| Crystal | Symmetry | Case | Functional | Result |
|---|---|---|---|---|
| monoclinic Sr₂BeSi₂O₇ | C2/c | - | r²SCAN | lattice mismatch strain with Si(001) at the best simple match 9.5 % |
| Ca2CdZnZr2Ti2O12 | P42 | substrate: Si(001) | MS2 | lattice mismatch strain with Si(001) at the best simple match 0.6 %; misfit strain for the best symmetry-preserving match to Si(001) 0.6 %; epitaxial strain on Si(001) (best simple symmetry-preserving lattice match) 0.6 %; minimal coincident interface area (MCIA) with Si(001) at 2% tolerance 59 Å² |